[HSE06] AlInP₂ in P-4m2, cobalt at the aluminum position: distance from the Co atom to its nearest neighbour, P (charge 0) = 2.36 Å, displacement of the Co atom from the lattice site (charge 0) = 0.03 Å, distance from the Co atom to its nearest neighbour, P (charge -1) = 2.38 Å, displacement of the Co atom from the lattice site (charge -1) = 0.00 Å